Computed values

(110) ZnF<sub>2</sub> surface, ligand transfer F* + AlCl(CH3)2 → Cl* + AlF(CH3)2, which hands Cl to a top Zn atom (originally bonded to 5 F), A = 1.65 nm² per surface cell by transition-state theory on ωB97M-V//r2SCAN+rVV10 (remark: r2SCAN+rVV10 missed its lab check on barriers; a higher saddle may lie on the way; a lower path may exist; the products lie above the transition state) => log10 of the rate constant of crossing the barrier in s⁻¹ (from the adsorbed state, 150 °C) 8.0, log10 of the rate constant of crossing the barrier in s⁻¹ (from the adsorbed state, 250 °C) 8.8, log10 of the rate constant of crossing the barrier in s⁻¹ (from the adsorbed state, 350 °C) 9.3
H-covered Si(001)-(2×1) whose reaction site has one C atom directly underneath, reaction H* + H* → H2(g) (recombinative desorption) at the two atoms of one dimer (Si-H and Si-H), lateral cell area of 2.36 nm² by transition-state theory on r2SCAN+rVV10 (remark: this method missed its lab check on barriers) => log10 of the rate constant of crossing the barrier in s⁻¹ (400 °C) -6.0, log10 of the rate constant of crossing the barrier in s⁻¹ (600 °C) -1.5, log10 of the rate constant of crossing the barrier in s⁻¹ (800 °C) 1.3, log10 of the rate constant of crossing the barrier in s⁻¹ (1000 °C) 3.2
α-cristobalite SiO<sub>2</sub>(101) with single silanols (one OH per surface Si) at 4.9 per nm², reaction O-Hf(NEtMe)3* + O3 → O-Hf(NEtMe)2(NMeCHMe-OOOH)* (oxidant's insertion; following O-H* + Hf(NEtMe)4 → O-Hf(NEtMe)3* + HNEtMe; the grafted Hf is bonded to one O and one OH of the surface), lateral cell area of 1.63 nm² by transition-state theory on rev-vdW-DF2//r2SCAN+rVV10 (remark: not checked against measurements; a higher saddle may lie on the way; a spin crossing wasn't calculated; an electron probably moves on adsorption; its electronic state is in doubt; one determinant describes ozone poorly; the surface has already gained unpaired spins) => log10 of the rate constant of crossing the barrier in s⁻¹ (from the adsorbed state, 100 °C) 10.1, log10 of the rate constant of crossing the barrier in s⁻¹ (from the adsorbed state, 200 °C) 10.7, log10 of the rate constant of crossing the barrier in s⁻¹ (from the adsorbed state, 300 °C) 11.2, log10 of the rate constant of crossing the barrier in s⁻¹ (from the adsorbed state, 400 °C) 11.5
silicon (001)-2x1 passivated with chlorine except at the sites involved, reaction AsH2C(CH3)3(g) → AsHC(CH3)3* + H* (dissociative adsorption) at the two atoms of one dimer (bare Si and bare Si), lateral cell size 2.36 nm² by transition-state theory on rev-vdW-DF2//r2SCAN+rVV10 (remark: r2SCAN+rVV10 missed its lab check on barriers) => log10 of the rate constant of crossing the barrier in s⁻¹ (from the adsorbed state, 400 °C) 8.5, log10 of the rate constant of crossing the barrier in s⁻¹ (from the adsorbed state, 600 °C) 9.5, log10 of the rate constant of crossing the barrier in s⁻¹ (from the adsorbed state, 800 °C) 10.2, log10 of the rate constant of crossing the barrier in s⁻¹ (from the adsorbed state, 1000 °C) 10.6